We ran HSE06 on r2SCAN geometries on an In atom (bonded to 5 O and 1 H; to 5 O without the defect; 1.93 Å from the defect) at interstitial H (charge -1; as H on metal; nearest metals Zn at 1.6 Å, In at 1.9 Å, Zn at 2.6 Å, Ga at 3.0 Å and In at 3.3 Å) in am-InGaZnO4 (remark: such values missed their lab check, which had only other elements; a learned potential made the glass; usually not the lowest form at this charge) and found that its C_Q(¹¹⁵In) is -130 MHz.